Formula & Space group & Functional & Result \\
\hline
KBiSTe & R3m & DFT-PBEsol & shear modulus (Hill average) 18.74 GPa; Young's modulus (Hill average) 47.31 GPa; elastic constant C11 64.03 GPa; elastic constant C12 19.42 GPa; elastic constant C13 21.00 GPa \\
InGa3Al2P6 & Pmm2, #25 & PET-OMAD-S (machine-learned potential) & shear modulus (Hill average) 40.05 GPa; Young's modulus (Hill average) 102.5 GPa; Poisson's ratio (Hill average) 0.279; Vickers hardness (empirical estimate) 6.047 GPa; longitudinal speed of sound in a polycrystal 5.938 km/s; transverse speed of sound in a polycrystal 3.287 km/s \\